Calculations on an MFM capacitor at V = 0 (film: Pca21 Hf₀.₅Zr₀.₅O₂ (001), both electrodes: Mo (110)) (single-domain ordered-alloy slab with 8 cation planes, bcc molybdenum strained to fit it, atomically abrupt interfaces, polarization measured from the cubic fluorite structure) with r2SCAN+rVV10 (remark: not checked against measurements) yield a lower principal misfit strain in the electrode fitted to the film (+ tensile, − compressive) of 0.7 % and a max. principal electrode strain for lattice matching to the film (tensile > 0) of 2.6 %.
Calculations on the gas-phase dissociation SbH2Ph⁺ → SbHPh + H⁺ with ωB97M-V//ωB97X-D3(BJ) (remark: not checked against measurements) yield an E_diss at 0 K of 7.81 eV.
With PBEsol (partly with r2SCAN force constants) + T-matrix and Boltzmann transport, we obtain for a rhenium atom occupying an indium lattice site in indium phosphide (InP) (charge state 0, defect concentration 1×10²⁰ cm⁻³, T = 300 K, within the RTA) (remark: the same calculation in r2SCAN missed its lab check; from a small supercell, whose images affect the defect strongly) a phonon frequency at 50% thermal conductivity accumulation of 1.2 THz and a phonon mean-free-path threshold below which 50% of heat conduction occurs of 530 nm.
Calculations on a C atom (in C14H16Ru; bonded to 3 C and Ru; one of 2 alike) of reacted Ru(EtCp)2 (split into C14H16Ru (on Ru) and 2 × H (on Ru)) on pristine ruthenium (0001) substrate (surface coverage 0.99 nm⁻²) with r2SCAN ΔSCF on r2SCAN+rVV10 geometries (remark: its lab check passed, but had no case like this; other products may be lower; the hole is probably overscreened in this small cell) yield a BE(C 1s) relative to the Fermi edge with single-line experimental calibration of 285.06 eV.